Ca3NBi (space group Pm-3m), on the lattice of Sr3NBi
functional: PET-OMAD-S (machine-learned potential)
remark: without LO-TO splitting
highest zone-center phonon: 257 cm-1

HfRuCoNi (space group F-43m)
functional: DFT-r2SCAN
density of states within about 0.2 eV of the Fermi level: 0.411 states/eV per atom
mean Fermi velocity: 2.648 10⁵ m/s
spin polarisation near the Fermi level: -53.29 %
largest spin moment on one atom: 2.075 μB

CaCuH3 (space group Pm-3m, no. 221)
functional: DFT-PBEsol
remark: without LO-TO splitting
highest zone-center phonon: 1213 cm-1

TaTiN2 (space group P-6, no. 174)
functional: DFT-PBE
volume: 11.0 Å³/atom

TiCo2PtSi4 (space group Pm, no. 6), -3% uniaxial strain along [100], other dimensions held
functional: PET-OMat-S (machine-learned potential)
energy relative to the unstrained cell: 10.94 meV/atom
uniaxial stress, positive in tension: -8.860 GPa

PdAuPb8 (space group C222), on the lattice of PdAuSn8
functional: DFT-PBE
mean distance to the nearest neighbour: 2.847 Å
mean distance from the Pb site to its 4 nearest neighbours: 2.996 Å

ScGaO3 (space group C2/m, no. 12)
functional: DFT-PBEsol
shortest distance from Ga to its first shell of neighbours: 1.837 Å
longest distance from Ga to its first shell of neighbours: 1.866 Å

AuSn2 (space group Fm-3m, no. 225), on the lattice of IrSn2
functional: PW91
density of states within about 0.2 eV of the Fermi level: 0.479 states/eV per atom
mean Fermi velocity: 9.931 10⁵ m/s

erlichmanite (OsS2)
functional: DFT-PBE
remark: doubtful
density of states within about 0.4 eV of the Fermi level: 0.062 states/eV per atom

ordered Na0.5Li0.5AlO2 (space group C2/m, no. 12)
functional: SevenNet-l3i5+D3(BJ) (machine-learned potential)
shear modulus (Hill average): 95.89 GPa
Young's modulus (Hill average): 235.9 GPa
Poisson's ratio (Hill average): 0.230
longitudinal speed of sound in a polycrystal: 8.866 km/s
transverse speed of sound in a polycrystal: 5.248 km/s
elastic Debye temperature: 837.8 K

Ni3ZnNb2O9 (space group P3c1, no. 158)
functional: DFT-r2SCAN
magnetic moment: 0.00 μB/atom

Na2MgSe2 (space group Ibam, no. 72)
functional: DFT (LDA)
electron effective mass: 0.20 m_e

LiLaAg2 (space group P4/mmm, no. 123), +1.6% uniaxial strain along [110], other dimensions held
functional: rSCAN
density of states within about 0.2 eV of the Fermi level: 0.648 states/eV per atom
mean Fermi velocity: 5.273 10⁵ m/s
energy relative to the unstrained cell: 0.969 meV/atom
uniaxial stress, positive in tension: 0.858 GPa

wurtzite ZnS (space group P63mc, no. 186), +2.25% uniaxial strain along [0001]
functional: Stillinger-Weber (force field)
energy relative to the unstrained cell: 1.943 meV/atom
uniaxial stress, positive in tension: 1.417 GPa

InAl2Sb3 (space group P3m1), +1.5% uniaxial strain along [1-100], other dimensions held
functional: DFT-PBE
energy relative to the unstrained cell: 1.829 meV/atom
uniaxial stress, positive in tension: 1.203 GPa

Pb3ZrSn2O9 (space group Cmmm, no. 65)
functional: HSE06@PBE
theoretical smallest direct gap: 3.805 eV